Calculated properties

formula & symmetry & case & functional & remark & result \\
\hline
tungstic oxide (WO3) & P21/c & P replacing W (P_W) & HSE & not checked against measurements & most positive stable charge state 3 e; q_min (lowest stable charge state) -1 e \\
amorphous HfO2 with 6.7 OH per nm² & - & reaction O-H* + HfCp(NMe2)3 → O-Hf(C5H5)(NMe2)2* + HNMe2 (HfCp(NMe2)3 = (cyclopentadienyl)tris(dimethylamido)hafnium) at a full inhibitor layer of acetylacetone (enol) (bound by Hacac + OH* → C5H7O2* + H2O; 3.3 per nm²), less one molecule per cell,, 1.19 nm² cell & optB88-vdW//r2SCAN+rVV10 & not checked against measurements; a surface atom is drawn up, over an unknown barrier; an unconfirmed saddle; one patch of a glass that a learned potential made & saddle-point energy relative to the isolated reactants 0.46 eV; activation energy Ea referenced to the adsorbed state 1.43 eV; ΔE‡ shift of the TS level by the inhibitor (inhibited − uninhibited, best site on each) 2.19 eV \\
clean W(110) & - & reaction Hf(NMe2)4 → C8H23HfN4* + H* (by C-H scission; Hf(NMe2)4 = tetrakis(dimethylamido)hafnium) at a full inhibitor layer of trimethylamine (bound by NMe3 → C3H8N* + ½ H2; 3.4 per nm²), 1.48 nm² cell & rev-vdW-DF2//r2SCAN+rVV10 & not checked against measurements; the inhibitors move aside, over an unknown barrier & reaction energy with the products still adsorbed, referenced to the separated reactants 0.43 eV \\
Cl-covered Si(001)-2×1, with one C atom just under the site & - & reaction H(g) + Cl* → HCl(g) (abstraction by a radical) at a surface Si atom, 2.36 nm² cell & HSE06-D3(BJ)//r2SCAN+rVV10 with a ωB97M-V cluster correction & r2SCAN+rVV10 missed its lab check on barriers & Ea (relative to the adsorbed state) 0.56 eV; energy of the transition state above the separated reactants 0.57 eV; Ea,rev (from adsorbed products) 1.03 eV; effective energy barrier including the desorption step (largest climb from any state to any later state) 0.57 eV \\
hydrogenated amorphous silicon carbon nitride (SiCN:H) with 21 at.% H (model composition Si46N32C26H28) & - & reaction Si-C + H2O → Si-OH + H-C of one molecule with one Si-C bond, at one 1.9 Å bond picked as typical, with the attacked Si bonded to 2 N and 2 C, and the leaving C to 2 H and 2 Si at angles of 107°, 110° and 112° to the bond, with the molecule beside it, before it reacts & r2SCAN+rVV10 & the glass is a bond-switching model; other bonds change too & leaving-group distance d(Si–C_lg) at the attacked Si 1.93 angstrom; Si···O separation of the attacked centre and the guest molecule's O 3.11 angstrom; O(molecule)–H(transferred) distance 1.04 angstrom; distance of the transferred hydrogen atom from the leaving carbon atom 2.98 angstrom \\
vacant O site in amorphous Ga–Zn oxide (Ga:Zn = 1:2) & - & 156-atom sample no. 5 & HISS + transition-state theory with r2SCAN prefactors & a learned potential made the glass; not checked against measurements & log₁₀ D_eff (cm² s⁻¹) at 100 °C, accounting for trapping in charge state 0, with the Fermi level at the conduction-band minimum -35.0; log₁₀ D_eff (cm² s⁻¹) at 200 °C, accounting for trapping in charge state 0, with the Fermi level at the conduction-band minimum -27.5; log₁₀ D_eff (cm² s⁻¹) at 300 °C, accounting for trapping in charge state 0, with the Fermi level at the conduction-band minimum -22.5; log₁₀ D_eff (cm² s⁻¹) at 400 °C, accounting for trapping in charge state 0, with the Fermi level at the conduction-band minimum -19.1 \\
amorphous In-Ga oxide (In:Ga = 1:1) & - & O atom (bonded to 2 In and 1 Ga at 1.85 to 2.19 Å), defect-free, quenched sample 2 & r²SCAN & such values missed their lab check; a learned potential made the glass & nuclear quadrupole coupling constant C_Q of ¹⁷O -5.22 MHz; EFG asymmetry parameter η 0.52 \\
otherwise H-covered Ge(001)-2×1 & - & reaction GeH3* + H* → GeH2* + H2(g) (elimination from an adsorbed fragment; the group's H leaves with the other site's H) at the two atoms of one dimer (Ge-GeH3 and Ge-H), 2.56 nm² cell & transition-state theory on RPBE//r2SCAN+rVV10 & not checked against measurements; a lower path may exist; may be too high, as the path was followed without spin & log10 k (k in s⁻¹) at 300 °C -0.9; log10 k (k in s⁻¹) at 400 °C 1.4; log10 k (k in s⁻¹) at 500 °C 3.1 \\